Calculated properties

Formula; Symmetry; Case; Functional; Remark; Result
hexagonal Ru; P6_3/mmc; under (0001)[2-1-10] shear, all other stress components relaxed; PBEsol; past the first instability in r2SCAN; Cauchy shear stress at 21% shear strain 17.6 GPa
rutile SnO2; P4_2/mnm; Sc_Sn, most stable geometry for each charge state; HSE06; not checked against measurements; "Ω_rel for q = +1 with EF at the valence-band maximum 4.3 Å^3; relaxation volume of the defect with charge +1, electron chemical potential at the CBM 13.1 Å^3"
Dy2O3; Ia-3; In on Dy's site, on the 8a site with 6 O neighbours at a mean 2.28 Å, in the growth that favours it most, with chemical potentials relative to the elements of -2.99 eV for In and -7.83 eV for Dy; r²SCAN with HSE06 band edges; "the guest's 4f shell is frozen; not checked against measurements"; "charge-state 0 formation energy (EF at the VB maximum) 0.31 eV; defect formation energy at mid-gap 0.31 eV"
RuO4 adsorbed on bare hexagonal La2O3(0001); -; coverage 0.83 per nm², intact; rev-vdW-DF2//r²SCAN+rVV10; not checked against measurements; binding energy to the surface (negative if bound) -1.02 eV
sapphire (Al2O3); -; Pt_Al, charge -1, spin 1, about C3 symmetry, nucleus: Al with 6 O at 1.89 to 1.95 Å, 2.71 Å from the atom with the most spin; HSE06; -; "e²qQ/h of ²⁷Al 2.27 MHz; asymmetry parameter of the electric-field-gradient (EFG) tensor 0.00; local spin population from Voronoi analysis -0.004 electrons; atomic s spin population ρs (PAW sphere) -0.001 electrons; atomic p spin population ρp (PAW sphere) -0.002 electrons; d-projected spin magnetization within the atom's PAW sphere -0.001 electrons"
Al on Si's site near the interface of pseudomorphic Si0.75Ge0.25 on Si(001); -; 2.1 Å into the Si0.75Ge0.25 from interface 1, at a site bonded to 4 Si, Fermi level at the VBM of Si0.75Ge0.25, against fcc Al and Si; HSE06; "one site in one model; a hybrid's energy for a metal is a doubtful reference; not checked against measurements"; E_form(q = -1) 1.06 eV
polar orthorhombic (Pca21) Hf0.5Zr0.5O2 with Ba on 3.12% of the cation sites and compensating vacancies on 1.56% of the O sites; -; (111) film at +1% biaxial strain, one quasi-random Zr16Hf15BaO63 cell, uniform polarization reversal with the polar and spacer layers swapping roles; HSE06 on r²SCAN+rVV10 geometries; "not checked against measurements; the band's highest image may be no saddle; may be too low, as this method's own top may lie elsewhere; another path to the same state is lower"; polarisation switching barrier 47.0 meV per formula unit
adsorbed CH3CH(CH2)NCCH3 on Co/Si-terminated CoSi2(110); -; -; rev-vdW-DF2; this method missed its lab check; formation energy E_f with respect to gaseous CH4, NH3 and H2 3.53 eV
Ni_5 on OH-covered monoclinic HfO2(-111) (terminal OH: 2.3 nm⁻², bridging OH: 2.3 nm⁻²); -; most favorable adsorption geometry found, cluster unreacted with the surface; r²SCAN+rVV10; "this method missed its lab check; rests on an intact structure that is metastable against reacting with the surface"; energy cost of dividing into two surface-bound clusters with 3 and 2 atoms 1.28 eV
amorphous In-Ga oxide (In:Ga = 1:2); -; "In atom (bonded to 6 O; to 5 O without the defect; 3.40 Å from the defect) at an O vacancy holding one H (charge -1; as H on metal; the missing O was bonded to 3 Ga; nearest metals Ga at 2.0 Å, Ga at 2.0 Å, Ga at 2.6 Å, In at 3.2 Å and Ga at 3.3 Å)"; LAK on r²SCAN geometries; "such values missed their lab check, which had only other elements; a learned potential made the glass; metals trap two of the electrons, and in HSE06 such forms are almost never as stable as charge +1"; indium-115 quadrupolar coupling C_Q -186 MHz
wurtzite ZnO; P63mc; Fe on Zn's site, net spin 5 μB at charge +1 and 4 μB at charge 0; HSE06 + one-dimensional multiphonon theory; "other routes probably dominate; such values missed their lab check badly, and real capture can be far faster"; "electron trapping cross-section at room temperature, direct multiphonon mechanism, trap charge +1 before capture 5.9e-20 cm²; electron trapping cross-section at 150 K, direct multiphonon mechanism, trap charge +1 before capture 5.5e-21 cm²; electron trapping cross-section at 450 K, direct multiphonon mechanism, trap charge +1 before capture 2.5e-19 cm²; electron trapping coefficient at room temperature via direct multiphonon emission, trap charge state +1 prior to capture 1.4e-12 cm³/s; activation energy of the electron capture cross-section near 300 K, charge state +1 0.10 eV; direct MPE hole capture cross section at room temperature (initial charge 0) 2.5e-23 cm²"
(110) face of zinc-blende ZnS covered with one H2S per outermost zinc atom, with one in three molecules dissociated into SH and H; -; band of the scissor of SH2 bonded to Zn (3 modes per cell) at the reacting site before the step S-H* + MoO2Cl2 → S-MoO2Cl* + HCl, 1.2 nm² per periodic cell; r²SCAN+rVV10; -; "harmonic wavenumber of the lowest mode in the band 1138 cm^-1; highest harmonic normal-mode frequency within the band 1170 cm^-1"
amorphous gallium zinc oxide with an atomic Ga:Zn ratio of 1:2; -; "O atom (bonded to 4 Zn; 3.33 Å from the defect) at an O vacancy (charge 0; the missing O was bonded to 1 Ga and 3 Zn; nearest metals Ga at 1.4 Å, Zn at 1.6 Å, Zn at 2.2 Å, Zn at 2.3 Å and Zn at 3.2 Å)"; r2SCAN; "not checked against measurements; a learned potential made the glass; with the core hole its sign may differ"; "initial-state O 1s core-level shift (CLS) from the mean O binding energy in the defect-free film -0.23 eV; initial-state chemical shift of the O 1s XPS binding energy from the same atom's defect-free value 0.11 eV"
NH2/OH/NH-terminated a-Si2N2O (1.7, 3.4 and 3.4 groups/nm², respectively); -; etch step (*N)(*O)2Si(NH2) + H2O(g) → (*O)2Si(NH2)(OH) + *NH (H2O breaking the Si-N back bond), reacting Si: initial d(Si-O) = 1.63, 1.64 Å, d(Si-N) = 1.71, 1.72 Å, 1.72 Å bond broken, 1.18 nm² supercell; rev-vdW-DF2//r²SCAN+rVV10; "not checked against measurements; one patch of a glass that a learned potential made; one site of one small amorphous model; the surface is metastable, as it has a lower form"; "E_ads of the reactant (negative if bound) -0.85 eV; energy change on forming the product from the separated reactants at the most favourable site identified 0.02 eV"
InGaZnO4 (space group R3m) doped with 1.4×10²¹ cm⁻³ Y on 11.1% of the In sites; -; non-SOC calculation, crystal with distinct Ga and Zn layers, ordered array of charge-neutral dopants, undoped lattice constants from r2SCAN; HSE06 on r²SCAN geometries; not checked against measurements; "doping-induced valence band edge shift (aligned at the host cores) -0.010 eV; Bloch spectral weight of the VB edge 98 %; Y contribution to the valence band maximum 0.1 %; doping-induced conduction band edge shift (aligned at the host cores) 0.139 eV; spectral weight retained by the conduction band edge 96 %; atom-projected weight of Y at the conduction band edge EC 0.9 %"
zinc interstitial in amorphous MgSiO3; -; averaged over the lowest-energy site in each cell; r2SCAN; "not checked against measurements; a learned potential made the glass"; transition level (0/2+) above Ev 2.97 eV
T-phase (P42/nmc) Hf0.5Zr0.5O2 (001) film with 6 layers of metal ions and vacuum on both sides; -; Miller indices referred to a 3.6 × 3.6 × 5.2 Å cell, alternating Hf and Zr planes, 2 HCl adsorbed per 26 Å² cell on each surface; r²SCAN+rVV10; "not checked against measurements; the bare film is only metastable"; E_ads per HCl on the clean slab (negative if exothermic) -1.505 eV
hexagonal Ti2AlC; P6_3/mmc; diffusion of interstitial Re; r2SCAN; -; "QTAIM (Bader) net atomic charge of Re at the saddle point -3.58 e; magnetic moment of Re at the transition state 0 μB; saddle-point relaxation volume 13.3 Å^3; closest Re-Al contact in the saddle-point configuration 2.38 Å; closest Re-Ti contact in the saddle-point configuration 2.54 Å"
amorphous indium gallium oxide with an atomic In:Ga ratio of 1:1; -; "Ga atom (bonded to 4 O; 3.95 Å from the defect) at an O vacancy (charge +2; the missing O was bonded to 1 In and 2 Ga; nearest metals Ga at 1.8 Å, In at 1.9 Å, Ga at 2.9 Å, Ga at 3.2 Å and In at 3.7 Å)"; r2SCAN; "not checked against measurements; a learned potential made the glass; without the cell's charged background, about 0.2 eV higher per unit of positive charge; with the core hole its sign may differ"; "initial-state Ga 1s core-level shift (CLS) from the mean Ga binding energy in the defect-free film -0.18 eV; initial-state chemical shift of the Ga 1s XPS binding energy from the same atom's defect-free value -0.42 eV"
one Br atom on free-standing graphene with a divacancy whose 4 rim atoms each carry one H; -; -; r²SCAN+rVV10; barely checked against measurements; "binding energy at the most stable site (relative to the free atom, positive if bound) 1.01 eV; E_ads(½ Br2) at the deepest site 0.15 eV; ΔE vs a pristine-sheet adatom (deepest site) -0.26 eV"
amorphous HfO2/amorphous InGa3Zn2O8 heterostructure; -; "O atom (bonded to 1 H at 1.00 Å, 1 Ga at 1.81 Å and 1 In at 2.16 Å; bonded to the added H; 3.6 Å into the amorphous InGa3Zn2O8 from the interface) at N on O's site with added H (charge 0; 4.9 Å into the amorphous InGa3Zn2O8 from the interface) in a stack"; r²SCAN ΔSCF on HSE06 geometries; "atoms' shifts narrowly missed their lab check; one small model of the interface; includes a wider rearrangement of the stack"; ΔBE (O 1s, same atom, with defect minus without) 0.95 eV
Co at the Σ19 symmetric tilt GB in fcc Cu with boundary plane (331) and tilt axis [1-10]; -; solute in place of Cu, solute density per area 3.59 nm⁻²; r²SCAN + Landauer transport; "this method missed its lab check on pure metals' clean boundaries; the solute hardly binds there; the solute's site lies off the boundary plane; what a magnetic solute adds depends strongly on the functional; may not be converged"; "solute-induced increase in specific grain boundary resistance 0.107 fΩ m²; specific resistance 0.362 fΩ m²; electron reflection coefficient R (mean) 29.5 %; area-normalized Landauer conductance 0.8152 ×10¹⁵ S/m²"
EtSH adsorbed on fluorinated monoclinic ZrO2(001), with 7.5 bridging F per nm²; -; coverage 0.93 per nm², intact; ωB97M-V//r²SCAN+rVV10; not checked against measurements; binding energy to the surface (negative if bound) -1.12 eV
O vacancy near the interface of SiO2 on polar Al0.25Ga0.75N surfaces; -; 1.8 Å into amorphous SiO2 from interface 2 (N face, (000-1), of Al0.25Ga0.75N against SiO2), site bonded to 1 Ga + 1 Si; r2SCAN; "one site in one model; shallow levels aren't counted; the defect moves or rebonds away from this site"; "equilibrium charge state with EF = E_VBM of Al0.25Ga0.75N 2 e; thermodynamically stable charge state at EF = E_CBM in Al0.25Ga0.75N 0.00 e"
amorphous indium gallium zinc oxide with an atomic ratio of In:Ga:Zn = 3:1:2; -; "interstitial H (charge 0; as H on metal; nearest metals Zn at 1.8 Å, In at 2.3 Å, In at 2.8 Å, Zn at 3.0 Å and Ga at 3.1 Å)"; HSE06; "not checked against measurements; a learned potential made the glass; the structure isn't a minimum in HSE06"; energy relative to the mean of the two neighbouring charge states, positive if this form is never stable, counting only the hydride at -1 1.92 eV
surface reaction Al(CH3)2Cl* → Al(CH3)2* + Cl* over NiAl(110) (Al/Ni termination) at an iPr-dad coverage of 1.2 per nm²; -; 1.64 nm² cell, iPr-dad: 1,4-diisopropyl-1,4-diazabutadiene; optB88-vdW//rev-vdW-DF2; "the same calculation in rev-vdW-DF2 missed its lab check on clean surfaces' barriers; the saddle has no imaginary mode on a rigid slab"; "forward activation barrier from the adsorbed reactant 0.20 eV; energy of the activated complex relative to the reactant in the gas phase -1.31 eV"
an extra Co atom in amorphous Nb2O5; -; charge 0, mean over cells; r2SCAN; "a learned potential made the glass; charge or spin leaves the guest in some cells; an electronic state is unsure"; "Bader net charge qB of Co at the top of the migration barrier 0.98 e; total magnetic moment at the transition state of migration 2 μB; Co nearest-neighbor distance at the top of the migration barrier 1.93 Å; E_strain of the glass (transition state of migration) 1.21 eV"
amorphous Ga-Zn oxide (Ga:Zn = 2:1); -; "O atom (bonded to 2 Ga and 1 Zn; 2.59 Å from the defect) at an O vacancy with one H 2.5 Å away (charge -1; as H on metal; the missing O was bonded to 2 Ga and 2 Zn; the metals nearest to the vacant site are Zn at 1.6 Å, Ga at 2.1 Å, Ga at 2.2 Å, Zn at 2.4 Å and Ga at 3.6 Å)"; r2SCAN; "not checked against measurements; a learned potential made the glass; metals trap two of the electrons; without the cell's charged background, about 0.2 eV higher per unit of positive charge; with the core hole its sign may differ"; "initial-state O 1s core-level shift (CLS) from the mean O binding energy in the defect-free film 0.38 eV; initial-state chemical shift of the O 1s XPS binding energy from the same atom's defect-free value 0.13 eV"
intermediate of the gas-phase ligand exchange Ru(CH2CHCH2)2(cod) + AlCl3 → Ru(CH2CHCH2)(cod)Cl + Al(CH2CHCH2)Cl2; -; "singlet, with both the old and the new bonds; cod: 1,5-cyclooctadiene"; PW6B95-D3(BJ)//ωB97X-D3(BJ); not checked against measurements; enthalpy relative to the separated reactants at 298 K -62.6 kJ/mol
K on Ta's site in amorphous Ta39Al14N47; -; mean over sites; PBEsol on r²SCAN geometries; "not checked against measurements; a learned potential made the glass; some hops don't start from their lowest state; some hops differ from the host atom's; only 2 sites gave a value; sites were chosen for an easy hop of the host's atom"; energy gained on bringing a Ta vacancy from far away to a neighbouring site -0.04 eV
clean Pd(111); -; "C atom (bonded to H and 2 C, and to Pd of the surface; one of 3 alike) of intact adsorbed pyridine, at a coverage of 0.95/nm²"; PBEsol ΔSCF on r²SCAN+rVV10 geometries; its lab check passed, but had no case like this; C 1s core-level binding energy relative to EF (calibrated against one experimental peak) 284.29 eV
PbZrO3; Pbam; W on Pb's site, on the 4h site with 8 O neighbours at a mean 2.73 Å; r²SCAN with HSE06 band edges; "spin-orbit coupling matters here, and is left out; less sure for a partly filled d or f shell; the host's gap is unsure"; "transition level (2+/4+) above Ev 2.41 eV; transition level (2+/4+) below Ec 1.44 eV; double acceptor level (2-/-) above Ev 3.22 eV; double acceptor level (2-/-) below Ec 0.63 eV; transition level (4-/2-) above Ev 3.36 eV; transition level (4-/2-) below Ec 0.50 eV"